First-principles data

| crystal | space group | system | functional | remark | result |
|---|---|---|---|---|---|
| bare Mo(110) slab | - | surface Mo atom (bonded to 10 Mo, and to 2 C and Ru of the adsorbate; 0.1 Å above the adsorbate-free surface's top heavy atom) beside intact adsorbed Ru(EtCp)2, coverage 0.89 per nm² | r2SCAN ΔSCF on r2SCAN+rVV10 geometries | its lab check passed, but had no case like this; partly dissociated, with a bond stretched by over 18% | core-level Mo 3d5/2 binding energy (from the Fermi level, calibrated to one measured line) 228.14 eV; core-level Mo 3d5/2 binding-energy shift (relative to the substrate's own line) 0.25 eV; initial-state part of the Mo 3d5/2 shift (relative to the substrate's own line) 0.30 eV; final-state (screening) part of the Mo 3d5/2 shift (relative to the substrate's own line) -0.05 eV |
| Ta-site Hf in amorphous Ta39Al14N47 | - | mean over sites | PBEsol on r2SCAN geometries | not checked against measurements; a learned potential made the glass; sites were chosen for an easy hop of the host's atom | binding energy to a neighbouring Ta vacancy (positive if they attract) 0.14 eV; barrier to hop into a neighbouring Ta vacancy 1.13 eV; activation energy of the vacancy hop relative to Ta's own (barrier difference less binding) -0.53 eV |
| breakdown of Zn(C2H5)Cl already adsorbed on iridium (111) into ZnCl* and C2H5* | - | - | RPBE//rev-vdW-DF2 | a bond is so stretched that an adsorbate may be little more than its pieces | activation barrier from the adsorbed reactant 0.68 eV |
| HF attack on a Hf(OH)3-OHf(OH)3 cluster representing HfO2 with Hf–O bond rupture in aqueous medium | - | 4 further explicit waters, etchant at 1 mol/L, a path on which the metal first binds the new group | ωB97M-V/SMD//B3LYP-D4 | this method missed its lab check; the metal has fewer neighbors than in many solids, so may react far more easily than its film; the metal may hold too few waters; ωB97M-V's barriers on metals are below measured ones; forms with a further bridge, which can be much lower, were left out | Gibbs energy barrier at 25 °C (largest rise from the reactants or any minimum reached first) 55.3 kJ/mol; log10 of the Eyring rate per bond in s⁻¹ (25 °C, 1 mol/L of etchant) 3.1 |
| rhombohedral LaAlO3 | R-3c | Mo on Al's site | DD-RSH-CAM | less sure for a partly filled d or f shell; r2SCAN misplaces the host's 4f levels; the host's gap may be too wide | transition level above valence band (0/-1) 6.13 eV; transition level below conduction band (0/-1) 0.29 eV |
| Si | - | interstitial vanadium adjacent to gold on a lattice site, charge 0, spin 1, about C3v symmetry, nucleus: Si with 3 Si at 2.34 to 2.41 Å, 1 Au at 2.44 Å and 1 V at 2.74 Å, 2.74 Å from the atom with the most spin, mean of 3 alike | PBEsol on HSE06 geometries | the isotropic part lacks core polarization | isotropic ²⁹Si hyperfine coupling a 11.5 MHz; axial ²⁹Si hyperfine coupling b (A∥ = a + 2b) 2.11 MHz |
| Ge(001)-2×1 with all other surface sites capped by Cl | - | band of the bend of GeH bonded to three Ge (2 modes per cell) at the reacting site after the step SiH4(g) → SiH3* + H* (at the two atoms of one dimer (bare Ge and bare Ge)), 2.6 nm² cell | r2SCAN+rVV10 | the product may have lower forms | harmonic wavenumber of the band's lowest mode 545 cm-1; harmonic wavenumber of the band's highest mode 553 cm-1 |
| gaseous MnCp(CO)2(N2) | - | name: dicarbonyl(cyclopentadienyl)(dinitrogen)manganese | ωB97M-V without VV10//ωB97X-D3(BJ) | - | dipole moment 2.35 D |
| amorphous In-Zn mixed oxide with a molar In-to-Zn ratio of 2:1 | - | Zn atom (neighbours O at 1.93, 2.04 and 2.11 Å; H at 1.70 Å; nearest metal Zn at 2.73 Å; 1.7 Å from the defect) at an O vacancy holding one H (charge +1; as H on metal; the missing O was bonded to 1 In and 2 Zn; nearest metals Zn at 1.9 Å, In at 1.9 Å, Zn at 2.4 Å, In at 3.4 Å and In at 3.5 Å) | HSE06 ΔSCF on r2SCAN geometries | not checked against measurements; a learned potential made the glass; without the cell's charged background, about 0.2 eV higher per unit of positive charge | core-level Zn 2p binding-energy shift (relative to its element's mean in the defect-free film) 0.87 eV |
| diffusion of the pair of substitutional Mn and a vacancy on Al sites in bulk CsCl-type RhAl | - | - | r²SCAN | not checked against measurements | migration barrier 2.71 eV |
| Si4O5N2 (amorphous) | - | one NH3 molecule, at one cell's bottleneck, in a ring of 8 Si, 3 N and 5 O atoms, centred 2.03 Å from the nearest atom of the undisturbed glass, closest contact H to O 1.94 Å | r2SCAN on r2SCAN+rVV10 geometries | not checked against measurements; a learned potential made the glass; a lower path may be missing | barrier to permeation (highest point of the easiest path through the glass, relative to the free gas) 1.77 eV; barrier to diffusion (highest point of the easiest path through the glass, relative to the lowest site) 2.36 eV |
| CH on Si-precovered (7.9 nm⁻²), Si-terminated TaSi2(10-12) | - | 1.53 nm² cell | r2SCAN+rVV10//rev-vdW-DF2 | the same calculation in rev-vdW-DF2 missed its lab check on clean surfaces | formation energy (against CH4(g) and H2(g)) 1.01 eV; change in adsorption energy from the clean surface (positive if weaker) 0.24 eV |
| reaction Ru(cyclo[CCHCHCHCHCH])(chd)* → Ru(chd)* + cyclo[CCHCHCHCHCH]* on Al/Ru-terminated RuAl(110) | - | chd: 1,3-cyclohexadiene | optB88-vdW//rev-vdW-DF2 | this method puts whole depositions too far uphill; an adsorbate's ring lies on the surface, and has nearly left its metal | reaction energy (each species adsorbed separately) 0.45 eV |
| W | #229 | periodically ordered alloy containing 1 Pd_W per 16 W lattice sites, neutral W15Pd cell of symmetry Pm-3m, in tension along [100], other stresses relaxed | r²SCAN | - | transverse strain (perpendicular to the load and to [010], at 1% tensile strain) -0.3 %; transverse strain (perpendicular to the load and to [010], at 2.5% tensile strain) -0.8 %; transverse strain (perpendicular to the load and to [010], at 5% tensile strain) -1.5 %; transverse strain (perpendicular to the load and to [010], at 7.5% tensile strain) -2.3 %; transverse strain (perpendicular to the load and to [010], at 10% tensile strain) -3.1 %; transverse strain (perpendicular to the load and to [010], at 12.5% tensile strain) -4.0 % |
| hydrogen loss from adsorbed CH3C(CH2)CH3 (CH3C(CH2)CH3* → CH3C(CH)CH3* + H*) on the Mo/Si-terminated (110) slab of tetragonal MoSi2 | - | - | RPBE//rev-vdW-DF2 | not checked against measurements | reaction energy (each species adsorbed separately) 0.23 eV |
| NbSi2 | #180 | free-standing (10-10) slab, 0.37 nm thick,, 5 atomic layers, both faces Si-terminated and cut 0.66 Å above the next Si layer, 300 K, current along [0001] | PBEsol on rescaled r2SCAN geometries | not checked against measurements | ballistic conductance per width (Fermi level shifted by +0.2 eV) 2.55 G₀/nm |